Task: estimate the DFT (r2SCAN) result for the (100) surface of Pr5B2C5 (P4/ncc) (ending in Pr over C and B).
Answer: WF 2.6 eV

Q: What does r2SCAN with HSE06 band edges give for a missing O atom in Li5TlO4 (P42/nmc) (at (0.25, 0.64, 0.02), Wyckoff 8g, synthesis conditions most conducive to this defect) (remark: further charges may be stable)?
A: The formation energy (charge +2, Fermi level at VBM) is -1.98 eV, the formation energy (charge +1, Fermi level at VBM) is -0.72 eV and the formation energy (charge 0, Fermi level at VBM) is 0.93 eV.

Task: estimate the hybrid DFT (HSE06) result for a missing Si atom in InSiSe3 (P-31m) (remark: further charges may be stable).
Answer: (+1/+2) charge transition level above the VBM 0.57 eV, (+1/+2) charge transition level below the CBM 1.07 eV, (0/+1) charge transition level above the VBM 0.83 eV, (0/+1) charge transition level below the CBM 0.80 eV, (-2/0) charge transition level above the VBM 1.29 eV and (-2/0) charge transition level below the CBM 0.34 eV

Q: What does DFT (r2SCAN) give for a neutral missing In atom in ordered In0.5Ga0.5N (Pmc21) (under indium-rich conditions)?
A: The unrelaxed defect formation energy is 6.58 eV and the total magnetic moment change ΔM is 3 μ_B.

Q: What does r2SCAN+rVV10 with HSE06 band edges give for interstitial Cs in CsAsSe2 (Pbca) (remark: further charges may be stable)?
A: The number of singly occupied orbitals in the +1 charge state is 0.00 and the number of singly occupied orbitals in the 0 charge state is 1.

Task: estimate the hybrid DFT (HSE06) result for ordered Ga0.5Al0.5Sb(112) surface (P-4m2) (GaAlSb2 termination above GaAlSb2, from the bulk band edges).
Answer: valence band maximum below the vacuum level 5.0 eV

Q: What does r2SCAN+rVV10 give for BaAgBi(10-12) surface (P63/mmc) (AgBi termination above 2 Ba)?
A: The isotropic surface stress f (tensile positive) is 0.2 N/m.

Q: What does r2SCAN with HSE06 band edges give for a Ga antisite on the Al site in ordered AgGa0.5Al0.5O2 (P-3m1) (in equilibrium with the competing phases the host would decompose into)?
A: The defect formation enthalpy with the Fermi energy at midgap is 0.05 eV.

Task: estimate the hybrid DFT (HSE06) result for a B substitutional on Si adjacent to a P substitutional on Si in β-Si3N4 (P63/m) (remark: some electrons of B_Si–P_Si(-4) may be the host's own; B_Si–P_Si(-4) may not be converged; some electrons of P_Si(-3) may be the host's own).
Answer: Eb (positive = bound) for B_{Si} (q = -1) + P_{Si} (q = -3) ⇌ (B_{Si}–P_{Si}) (q = -4) -1.34 eV

Q: What does DFT (r2SCAN) give for a dilute Cr impurity in Mo5Ge3 (I4/mcm) (remark: it replaces Mo)?
A: The solution energy at the solubility limit is 0.00 eV, the solute relaxation volume is -3.0 Å³ per solute atom and the impurity magnetic moment is 2.0 μ_B.

Task: estimate the hybrid DFT (HSE06) result for the (210) surface of cubic RbNiF3 (Pm-3m) (ending in half a plane of RbF over NiF2, from the bulk band edges).
Answer: EA 1.2 eV

Task: estimate the r2SCAN with HSE06 band edges result for interstitial Li in LiTiF5 (C2/c) (at the allowed chemical potentials that minimize its formation energy) (remark: further charges may be stable; Its formation energy is below zero at every Fermi level, so either the crystal takes up this defect in bulk, or a competing phase that would limit it isn't listed).
Answer: defect formation enthalpy with the Fermi energy at midgap -1.44 eV